With PBE0-D3(BJ)//ωB97X-D3(BJ), we obtain for the gas-phase dissociation TaCl5(PMe3) → TaCl5 + PMe3 (remark: not checked against measurements) a D_0 of 1.49 eV. Calculations on SO<sub>2</sub>(OH) → SO(OH) + O (gas phase) with CCSD(T)//ωB97X-D3(BJ) (remark: not checked against measurements) yield a D_0 of 3.75 eV. Calculations on the gas-phase dissociation ZnCl(OEt) → ZnCl + OEt with ωB97M-V//ωB97X-D3(BJ) (remark: not checked against measurements; a structure keeps a stray imaginary mode) yield a D_0 of 3.45 eV. Calculations on the gas-phase dissociation ZrCl(OMe) → Zr(OMe) + Cl with CCSD(T)//ωB97X-D3(BJ) (remark: not checked against measurements; a ground state's spin is unsure) yield a D_0 of 4.99 eV. Calculations on the gas-phase dissociation GeCl3(NCO) → GeCl2(NCO) + Cl with PBE0-D3(BJ)//ωB97X-D3(BJ) (remark: not checked against measurements) yield a D_0 of 3.78 eV. Calculations on the gas-phase dissociation Mo(O)H2 → Mo(O)H + H with PBE0-D3(BJ)//ωB97X-D3(BJ) (remark: not checked against measurements) yield a D_0 of 2.84 eV. With CCSD(T)//ωB97X-D3(BJ), we obtain for SiHFClI → SiHFI + Cl (gas phase) (remark: not checked against measurements) a D_0 of 4.74 eV. Calculations on LuBr<sub>3</sub> → LuBr<sub>2</sub> + Br (gas phase) with B2GP-PLYP-D3(BJ)//ωB97X-D3(BJ) (remark: not checked against measurements) yield a D_0 of 4.53 eV.